When sphalerite-type CdTe (-1% (110) biaxial strain) is calculated with DFT-PBEsol, the calculated band gap is 0.6 eV. Experimentally, unstrained CdTe (sphalerite, F-43m) has a band gap of 1.5 eV (at Γ).
When Cs2CaCd2S4 in C2/m (-2.4% uniaxial strain parallel to [100]) is calculated with hybrid DFT (HSE06), the calculated band gap is 3.0 eV.